With RPBE//r2SCAN+rVV10, we obtain for the etch reaction HfF4(s) + HI(g) → HfF3I(g) + HF(g) of HfF4 in its bulk form [C2/c] (remark: only r2SCAN+rVV10 has a lab check's verdict) a ΔE_rxn per atom removed (overall reaction) of 0.83 eV.

With r²SCAN, we obtain for an O atom (bonded to 1 In and 2 Ga; 2.85 Å from the defect) at an O vacancy holding one H (charge +1; as H on metal; the missing O was bonded to 1 In, 2 Ga and 1 Zn; nearest metals Ga at 1.9 Å, Ga at 2.2 Å, In at 2.3 Å, Zn at 2.5 Å and Ga at 3.0 Å) in amorphous InGaZnO4 with a low mass density of 4.75 g cm⁻³ (remark: not checked against measurements; a learned potential made the glass; without the cell's charged background, about 0.2 eV higher per unit of positive charge; with the core hole its sign may differ) an initial-state O 1s core-level binding energy shift relative to the O average in the defect-free film of -0.03 eV and an O 1s binding energy shift without final-state effects, relative to the same atom in the absence of the defect of 0.02 eV.

Calculations on Si–N bond cleavage by aqueous OH⁻ in the silicon nitride cluster model Si(NH2)2(OH)-N(SiH3)2 (3 additional explicit H₂O, etchant at 1 mol L⁻¹, associative reaction path) with ωB97M-V/C-PCM//B3LYP-D4 (remark: this method missed its lab check; the change with temperature is unreliable; ωB97M-V's Si-N barriers are far below those from measured etch rates) yield a common logarithm of the transition-state theory (TST) rate per bond per second in 1 molar etchant at 80 °C of 2.8.

With r2SCAN+rVV10, we obtain for wurtzite AlN with Zn on 8.33% of the cation sites and Ti on 8.33% of the cation sites ((0001) film at -2% biaxial strain, one quasi-random Al40Zn4Ti4N48 cell, single domain) (remark: this method missed its lab check) a piezoelectric strain coefficient d33,f of a clamped thin film, normal to the film plane of 3.33 pm/V.

With optB88-vdW//rev-vdW-DF2, we obtain for CH3C(C)C* on Ni(111) (remark: the same calculation in rev-vdW-DF2 missed its lab check) a formation energy relative to CH4(g) and H2(g) of 4.64 eV.

Calculations on the gas-phase dissociative ionization e⁻ + InH(OMe)2 → In(OMe)2⁺ + H + 2 e⁻ with CCSD(T)//ωB97X-D3(BJ) (remark: not checked against measurements) yield a thermochemical threshold at 0 K of 10.32 eV.

Calculations on the etch step (*Si)2SiF2 + HCl(g) → (*Si)SiClF2 + *SiH (HCl breaking the Si-Si back bond; once the site has reacted with 1 HF) on Si(100)-(2×1) surface with every surface dimer terminated by one H per atom (1.18 nm² surface cell) with HSE06-D3(BJ)//r2SCAN+rVV10 (remark: not checked against measurements) yield an energy of adsorption before the reaction step (negative if bound) of -0.24 eV and an energy change from the separated reactants to the product of -0.65 eV.

Calculations on interstitial platinum (Pt_i) in beta-Si3N4 [P63/m] (in the lowest-energy configuration along its migration path) with r²SCAN (remark: not checked against measurements) yield a P_min (q = 0), lowest principal value of the elastic dipole tensor Pij (P > 0 for expansion) of 4.7 eV, a second-largest principal component of the elastic dipole tensor for charge state 0 (positive if the defect expands the lattice) of 4.7 eV and a largest principal value of the elastic dipole tensor in charge state 0 (positive for lattice expansion) of 8.4 eV.

Calculations on the net deposition reaction Mo(CO)6 (g) + 2⁄3 Si3H8 (g) -> MoSi2 (s) + 6 CO (g) + 8⁄3 H2 (g) with ωB97M(2) with measured sublimation enthalpies and rev-vdW-DF2's formation energy of the solid (remark: the same calculation in ωB97M-V missed its lab check) yield a 298 K reaction enthalpy of 1.03 eV.

With r²SCAN, we obtain for hydrogen on the oxygen site (H_O) in HfZrO4 [Cmmm] (site 4g, first coordination shell of 1 Hf and 2 Zr, d_avg = 2.10 Å) (remark: this charge state isn't settled) a nearest-neighbour H–Zr distance, charge state -2 of 2.06 Å and a displacement of H from the lattice site in charge state -2 of 0.47 Å.

With harmonic transition-state theory on RPBE//rev-vdW-DF2, we obtain for CH3C(O)CHCHCHCH* → CH3C(O)CHCHCHC* + H* on Rh(211) a log10(k1/s⁻¹), forward step, T = 200 °C of 8.4, a log10(k1/s⁻¹), forward step, T = 300 °C of 9.2, a log10(k1/s⁻¹), forward step, T = 400 °C of 9.8 and a log10 of the reverse rate constant in s⁻¹ at 300 °C, per site at unit coverages of 2.6.

With PBE0-D3(BJ)//ωB97X-D3(BJ), we obtain for the gas-phase ion-pair formation e⁻ + MgH(OEt) → Mg(OEt)⁺ + H⁻ + e⁻ (remark: not checked against measurements) a thermochemical threshold at 0 K of 9.56 eV.

Calculations on OH adsorbed on fluorinated monoclinic HfO2(-111), with 18.3 F per nm² (coverage 0.76 per nm², intact) with r2SCAN+rVV10 (remark: not checked against measurements; the surface is metastable, as it has a lower form; a bond of the surface opens) yield an adsorption energy, defined as E(adsorbate/surface) − E(surface) − E(free adsorbate) of -0.90 eV.

Calculations on the reaction Ti(CH3CH(CH3)O)(CH3C(CH3)O)* → Ti(CH3CH(CH3)O)* + CH3C(CH3)O* on Al-terminated Al3Ti(110) with rev-vdW-DF2 (remark: this method missed its lab check; the program warned about an electronic state; the saddle has no imaginary mode on a rigid slab) yield a barrier height from the adsorbed reactant to the transition state of 1.35 eV.

Calculations on a Ga atom (bonded to 4 O at 1.84 to 1.88 Å) in a-InGaZnO (In:Ga:Zn = 5:1:3) (sample 4, generated by quenching, no defect introduced) with HSE06 on r2SCAN geometries (remark: such values missed their lab check; a learned potential made the glass) yield a ⁷¹Ga C_Q of 19.3 MHz.

With r²SCAN, we obtain for the (10-11) surface of SiC [P63mc] (4H polytype, 15.5 Å slab, relaxed in the 1×1 cell, cut between atomic planes 0.48 Å apart, with Si outermost on one side and C on the other, on the side cut with Si outermost, for the C atom 0.80 Å below the outermost atom) (remark: may depend on the slab's thickness) a vertical shift from the bulk lattice site (positive towards the vacuum) of -0.07 Å, a lateral displacement relative to the bulk-terminated position of 0.11 Å, a Bader effective charge Q of -2.70 e, a minimum C-Si distance of 1.841 Å and an atomic magnetic moment of 0.09 μ_B.

With RPBE//rev-vdW-DF2, we obtain for the reaction C2H2* → 2 CH* on Si-terminated C54-TiSi2(111) a barrier height from the adsorbed reactant to the transition state of 1.39 eV and an apparent activation barrier, referenced to the gas-phase reactant of -0.46 eV.

With r2SCAN+rVV10, we obtain for the reaction Si-CH3 + CH3OH → Si-OCH3 + CH4 of one molecule with one Si-CH3 bond in amorphous SiCN:H dielectric whose H atomic fraction is 39% (represented by Si36N22C28H54) (in the TS for one 1.87 Å bond picked for low TS energy, with 2 N and 2 C on the attacked Si and 3 H and 1 Si on the leaving C, whose other bonds make 109°, 110° and 114° with the reacting bond) (remark: the glass is a bond-switching model) a partial-Hessian imaginary frequency (remaining host atoms fixed) of 563 1/cm, a Si(attacked)–C(leaving) distance of 2.23 Å, a Si–O distance (attacked atom to the molecule's O) of 1.89 Å, a distance d(O–H) between the molecule's O and the H being transferred of 1.06 Å and a r(leaving C···transferred H) of 1.62 Å.

Calculations on an O atom (bonded to 1 Ga and 2 Zn; 2.77 Å from the defect) at an O vacancy (charge +2; the missing O was bonded to 2 In and 1 Zn; nearest metals In at 2.1 Å, In at 2.4 Å, Zn at 2.7 Å, Ga at 3.1 Å and Zn at 3.4 Å) in amorphous In-Ga-Zn oxide (In:Ga:Zn = 2:1:2) with LAK on r2SCAN geometries (remark: such values missed their lab check; a learned potential made the glass) yield a C_Q (e²qQ/h) of ¹⁷O of 4.37 MHz.

Calculations on a Janus H-WSTe monolayer (Te-W-S, S facing up) on a single MoSe2 layer in AbA CaC registry (site letters run upward, cations lowercase and anions uppercase, layers constrained to equal in-plane lattice constants) with HSE06 on r2SCAN+rVV10 geometries (remark: not checked against measurements) yield a calculated Eg of 0.86 eV.

With r2SCAN+rVV10, we obtain for the reaction Ga* + TaF5(g) → [1 Ta in Ga's place, with 2 F adsorbed]* + GaF3(g) at a top Ga atom (originally bonded to 3 O) on bare beta-Ga2O3(010) (1.37 nm² surface cell) (remark: not checked against measurements; the surface is metastable, as it has a lower form) a conversion reaction energy of -1.66 eV.

With r²SCAN, we obtain for the 30° Shockley partial in GaAs [F-43m] (Burgers vector 1/6⟨112⟩, line along ⟨110⟩, glide plane (111), core structure: glide set, with its core atoms paired along the line, dipole array with cores 19 Å apart) (remark: not checked against measurements) a smallest Ga-As bond distance at the Ga core of 2.41 Å, a largest Ga–As bond distance at the Ga core of 2.56 Å and a Ga-Ga bond length at the Ga core of 2.48 Å.

With scalar-relativistic r2SCAN, we obtain for a pair of neutral Si and Te atoms in vacuum (lowest electronic state found, positive when Te carries the partial positive charge) a dipole moment at a separation of 0.25 Å of 1.17 D, a dipole moment at a separation of 0.3 Å of -1.18 D, a dipole moment at a separation of 0.35 Å of -1.68 D, a dipole moment at a separation of 0.4 Å of 1.31 D, a dipole moment at a separation of 0.45 Å of -2.16 D and a dipole moment at a separation of 0.5 Å of -1.07 D.

Calculations on an Se atom at an interstitial site inside a suspended 2H-WSe2 monolayer with dielectric-dependent range-separated hybrid r2SCAN (remark: the same atoms are lower as another defect; such values missed their lab check) yield a charge-state transition level (0/1-) referenced to the VBM of 1.99 eV, a charge-state transition level (0/1-) under the CBM of 0.59 eV and a vacuum-referenced (0/-1) charge transition level of -3.78 eV.